Computed values

Compound; Case; Functional; Remark; Relative energy (monoclinic phase = 0) [meV per formula unit]
antipolar Pbca-Hf0.5Zr0.5O2 with 25% of the host cations replaced by germanium; relaxed lattice parameters and positions (zero stress), one Hf12Zr12Ge8O64 SQS, no configurational averaging; HSE06 on r2SCAN+rVV10 geometries; "not checked against measurements; the monoclinic phase is strongly distorted"; 150.0